DD-PBE0 on HSE06 geometries gives a native O interstitial next to Hf-site Zr in ferroelectric orthorhombic hafnium oxide (charge +1, spin 1/2, about C1 symmetry, nucleus: Hf with 7 O at 2.03 to 2.25 Å, 4.56 Å from the atom with the most spin) (remark: this charge is never the stable one; the electron may be partly the host's own) a net spin on the atom (in its Voronoi cell) of 0.002 electrons.

HSE gives La-site Si next to O-site F in hexagonal lanthanum oxide (P3̄m1) (charge +1, spin 1/2, on the O site with 6 La at a mean 2.73 Å, about C1 symmetry, nucleus: La with 7 O at 2.34 to 2.79 Å, 3.85 Å from the atom with the most spin) (remark: this charge is never the stable one; the cell is far too small for this state) a net spin on the atom (in its Voronoi cell) of 0.005 electrons, a net d spin on the atom (in its PAW sphere) of 0.003 electrons and a net f spin on the atom (in its PAW sphere) of 0.002 electrons.

PBEsol on HSE06 geometries predicts that Sc on Hf's site in HfSiO4 (I41/amd) (charge +1, spin 1, about C1 symmetry, nucleus: Si with 4 O at 1.60 to 1.67 Å, 3.28 Å from the atom with the most spin) (remark: a lower, rearranged state exists) has a net spin on the atom (in its Voronoi cell) of -0.008 electrons.

PBEsol on HSE06 geometries gives substitutional Sn next to substitutional Pt in silicon (Si) (charge -1, spin 1/2, about C1 symmetry, nucleus: Pt with 3 Si at 2.31 Å and 1 Sn at 2.56 Å, part of the defect and with the most spin) (remark: not a gapped ground state in this method; sensitive to the k-mesh) a net spin on the atom (in its Voronoi cell) of 0.094 electrons.

r2SCAN on HSE06 geometries gives Si-site Ta in 4H-silicon carbide (4H polytype, charge 0, spin 1/2, on the quasi-cubic site of Si, about C1 symmetry, nucleus: C with 3 Si at 1.85 to 1.86 Å and 1 Ta at 2.08 Å, 2.08 Å from the atom with the most spin) (remark: not fully relaxed) a net spin on the atom (in its Voronoi cell) of 0.039 electrons.

HSE predicts that Sn on Ga's site next to a vacancy of Ga in zinc-blende GaAs (F-43m) (charge -1, spin 1/2, about C1 symmetry, nucleus: As with 4 Ga at 2.45 to 2.48 Å, 4.07 Å from the atom with the most spin, the lower in isotropic coupling's size of 2 such) (remark: probably depends on the cell's size; sensitive to the k-mesh) has a net spin on the atom (in its Voronoi cell) of 0.038 electrons, a net s spin on the atom (in its PAW sphere) of 0.001 electrons and a net p spin on the atom (in its PAW sphere) of 0.022 electrons.

HSE gives a vacancy on the O sublattice next to Hf-site Ga in HZO (HfZrO₄) (Pc) (polar orthorhombic phase, Hf and Zr in alternate (001) planes, charge +2, spin 1/2, on the O site with 2 Hf and 1 Zr at a mean 2.11 Å, about C1 symmetry, nucleus: Ga with 5 O at 1.88 to 2.12 Å, part of the defect, 2.01 Å from the atom with the most spin) a net spin on the atom (in its Voronoi cell) of -0.009 electrons, a net s spin on the atom (in its PAW sphere) of -0.004 electrons, a net p spin on the atom (in its PAW sphere) of -0.008 electrons and a net d spin on the atom (in its PAW sphere) of -0.001 electrons.

DD-PBE0 on HSE06 geometries predicts that substitutional Cd in cubic diamond (carbon) (charge -1, spin 1/2, about C3v symmetry, nucleus: Cd with 12 C at 1.90 to 2.60 Å, part of the defect, 1.94 Å from the atom with the most spin) has a net spin on the atom (in its Voronoi cell) of 0.120 electrons.

r2SCAN on HSE06 geometries predicts that Zr-site Sr next to O-site Cl in monoclinic zirconia (P2₁/c) (charge -2, spin 1/2, on the O site with 3 Zr at a mean 2.09 Å, about C1 symmetry, nucleus: Zr with 7 O at 2.05 to 2.27 Å, 5.57 Å from the atom with the most spin) has a net spin on the atom (in its Voronoi cell) of 0.006 electrons.

PBEsol on HSE06 geometries gives Si-site Hf next to Si-site Al in α-quartz silica (charge 0, spin 1/2, about C1 symmetry, nucleus: Hf with 4 O at 1.90 to 2.01 Å, part of the defect, 2.01 Å from the atom with the most spin) (remark: HSE06, which gave the structure, may spread the hole too far) a net spin on the atom (in its Voronoi cell) of -0.002 electrons.

r2SCAN on HSE06 geometries predicts that F at an interstitial site next to Si-site B in zincblende SiGe (an ordered alloy, charge -1, spin 1/2, about C3v symmetry, nucleus: Si with 4 Ge at 2.40 to 2.41 Å, 3.83 Å from the atom with the most spin, mean of 3 alike) (remark: this charge is never the stable one; probably depends on the cell's size) has a net spin on the atom (in its Voronoi cell) of 0.006 electrons.

HSE predicts that Sn-site Sc in rutile tin dioxide (P4₂/mnm) (charge +1, spin 1, about C2v symmetry, nucleus: Sn with 6 O at 2.04 to 2.07 Å, 4.73 Å from the atom with the most spin, mean of 2 alike) has a net spin on the atom (in its Voronoi cell) of 0.000 electrons.